Task: estimate the PET-OMat-S+D3(BJ) (machine-learned potential) result for MoSeTe (Cm).
Answer: volume 22.1 Å³ per atom